First-principles data

1. tetragonal Na$_3$CuTa$_4$O$_{12}$(100) surface (P-4m2): r²SCAN ionisation energy 3.46 eV
2. SrO(100) deposited on BaTe(100): r2SCAN+rVV10 work of separation W$_{sep}$ 0.608 J/m^2, minimum atom–atom distance between film and substrate 2.72 Å, interface dipole -1.30 eV
3. AlInP$_2$(100) [zincblende (110)] deposited on Al$_2$TiO$_5$(010): r2SCAN+rVV10 work of separation W$_{sep}$ 0.993 J/m^2, minimum atom–atom distance between film and substrate 1.79 Å, interface dipole -0.176 eV
4. ZnF$_2$(100) deposited on HfS$_2$(0001): r2SCAN+rVV10 work of separation W$_{sep}$ 0.242 J/m^2, minimum atom–atom distance between film and substrate 3.00 Å, interface dipole 0.271 eV
5. BaS(100) deposited on Ag$_2$BaS$_2$(0001): r2SCAN+rVV10 work of separation W$_{sep}$ 0.786 J/m^2, minimum atom–atom distance between film and substrate 2.46 Å, interface dipole -1.19 eV
6. LiPd(10-11) deposited on BeS(110): r2SCAN+rVV10 (remark: this method failed a lab check: work of separation) work of separation W$_{sep}$ 1.32 J/m^2
7. HfC on ZnS(110): r²SCAN energy per unit interface area 0.417 J/m^2
8. Pt$_2$Si(101) on Er$_2$O$_2$Se(01-11): r2SCAN+rVV10 with HSE06 band edges (remark: this method failed a lab check: a barrier's change between two metals on one substrate; 4f levels left out) Schottky barrier height for electrons 1.60 eV, Schottky barrier height for holes 1.37 eV
9. WC deposited on InP(110): r2SCAN with HSE06 band edges (remark: this method failed a lab check: a barrier's change between two contacts on one III–V crystal; this method failed a lab check: a barrier's change between two nitrides or other such compounds on Si or Ge) Schottky barrier height for electrons 0.169 eV, Schottky barrier height for holes 1.17 eV
10. tetragonal Er$_2$Ta$_3$Ir$_{15}$ (P4/mmm): r²SCAN shear modulus 174 GPa, Young's modulus of elasticity 435 GPa
11. Ga–Al$_2$O$_3$ interface: r²SCAN (remark: a learned potential made the glass; this method failed a lab check: effective work function on HfO₂) eWF 3.98 eV
12. TaIr$_3$(110) deposited on cubic ZnS(110): r2SCAN+rVV10 minimum atom–atom distance between film and substrate 2.25 Å, interface dipole -0.141 eV
13. BL LiClO$_2$: r2SCAN+rVV10 (remark: this method failed a lab check: normal stiffness) normal stiffness K$_n$ 57.5 GPa/nm
14. ThSe(100) deposited on BP(110): r2SCAN+rVV10 (remark: this method failed a lab check: work of separation) work of separation W$_{sep}$ 1.59 J/m^2
15. tetragonal Mg$_4$HgAl$_2$Te$_4$Se$_4$ (I-4m2): r2SCAN+rVV10 bulk modulus 35 GPa
16. Fm-3m Pt(111) on Fm-3m CaS(100), fit 2: r2SCAN+rVV10 (remark: this method failed a lab check: work of separation) work of separation W$_{sep}$ 1.49 J/m^2